HSE06 ΔSCF on r²SCAN geometries predicts that an O atom (neighbours Ga at 1.82 Å (which has 4 O), Zn at 1.99 Å (4 O), In at 2.09 Å (5 O); 2.85 Å from the defect) at an O vacancy (charge +2; the missing O was bonded to 2 In and 1 Ga; nearest metals In at 2.2 Å, Ga at 2.9 Å, Zn at 3.2 Å, In at 3.4 Å and Ga at 3.8 Å) in amorphous 2:1:1 indium-gallium-zinc oxide (remark: not checked against measurements; a learned potential made the glass; without the cell's charged background, about 0.2 eV higher per unit of positive charge) has a core-electron binding energy shift ΔCEBE of O 1s from the O mean in the defect-free film of 0.28 eV. HSE06 ΔSCF on r²SCAN geometries gives an O atom (neighbours Ga at 1.87 Å (which has 4 O), In at 2.13 Å (5 O), Zn at 2.15 Å (5 O), In at 2.55 Å (6 O); 3.91 Å from the defect) at interstitial H (charge -1; as H on metal; nearest metals Zn at 1.6 Å, Zn at 1.8 Å, Ga at 3.0 Å, Zn at 3.4 Å and Zn at 3.4 Å) in InGaZnO4 (amorphous, quench rate = 3 K/ps) (remark: not checked against measurements; a learned potential made the glass; usually not the lowest form at this charge; includes a lasting rearrangement of the glass; without the cell's charged background, about 0.2 eV higher per unit of positive charge) a core-electron binding energy shift ΔCEBE of O 1s from the O mean in the defect-free film of -0.18 eV.